DFT results

| Formula | Symmetry | Case | Functional | ΔEQ(Au) [mm/s] | Main component Vzz of the EFG tensor at Au [×10²¹ V/m²] | Quadrupole asymmetry parameter for gold |
|---|---|---|---|---|---|---|
| AgAs2AuSr2 | P-6m2, #187 | 197Au Mössbauer spectrum | r2SCAN+rVV10 | 4.67 | 44.1 | 0.00 |